Crystal & Space group & Theory & Remark & Result \\
\hline
cesium hexafluorobromate & R-3m, rhombohedral & r2SCAN meta-GGA & - & bulk elastic modulus 17 GPa \\
Ca3Ga & P4/mmm, tetragonal & r2SCAN meta-GGA & - & C13 18.53 GPa; C33 34.36 GPa; C44 21.52 GPa; ν_VRH 0.219; longitudinal wave speed cL in a polycrystal 4.510 km s⁻¹; polycrystalline transverse sound velocity 2.706 km s⁻¹ \\
Pt4NiAl2Ru3 & Amm2, orthorhombic & r2SCAN-L & - & density of states within about 0.2 eV of the Fermi energy 1.038 states/eV per atom \\
SnZn3Se4 & I4/mmm, tetragonal & DFT-LDA & doubtful: it includes the strain energy of another functional's geometry & ΔHf -0.4 eV atom⁻¹ \\